First-principles data

chalcopyrite lithium aluminum telluride
functional: hybrid DFT (HSE06)
calculated band gap: 3.1 eV